First-principles data

| Compound | Space group | System | Functional | Remark | Equilibrium activation energy of diffusion by Si vacancies, from its most stable site (Ta-rich) [eV] | Equilibrium activation energy of diffusion by Si vacancies, from its most stable site (Si-rich) [eV] |
|---|---|---|---|---|---|---|
| tantalum disilicide (TaSi2) | P6222 | bismuth impurity atoms dissolved, rich limits set by the pure elements or spontaneous vacancies, ignoring other compounds | r2SCAN meta-GGA | this method missed its lab check | 1.78 | 2.47 |